HSE06 on r2SCAN geometries run on amorphous form of Ga2O3, O atom (bonded to 3 Ga at 1.86 to 1.99 Å), quenched sample no. 4, free of defects (remark: such values missed their lab check; a learned potential made the glass) finished: ¹⁷O QCC (C_Q) = 5.61 MHz
B2GP-PLYP-D3(BJ)//ωB97X-D3(BJ) run on gas-phase dissociative ionization e⁻ + ZrCpBr3 → ZrBr3⁺ + Cp + 2 e⁻ (remark: not checked against measurements) finished: reaction threshold energy from thermochemistry at 0 K = 12.08 eV
r2SCAN+rVV10 run on AlMe2Cl adsorbed on bare monoclinic HfO2(001), not dissociated, surface concentration 0.95E14 cm-2 (remark: the surface is metastable, as it has a lower form; a bond of the surface opens) finished: shortest Cl(adsorbate)-Hf(surface) bond length = 2.46 Å, shortest Al(adsorbate)-O(surface) bond length = 1.79 Å, largest Al-Cl bond length change, adsorbed minus free molecule = 0.320 Å, largest Al-C bond length change, adsorbed minus free molecule = 0.016 Å
scalar-relativistic CCSD(T) run on isolated neutral Sc–Pd atom pair, lowest state found, referenced to the free atoms (remark: not checked against measurements) finished: interaction energy at a separation of 1.3 Å = 25.49 eV, interaction energy at a separation of 1.4 Å = 14.47 eV, interaction energy at a separation of 1.5 Å = 7.546 eV, interaction energy at a separation of 1.6 Å = 3.252 eV, interaction energy at a separation of 1.8 Å = -0.934 eV, interaction energy at a separation of 2 Å = -2.282 eV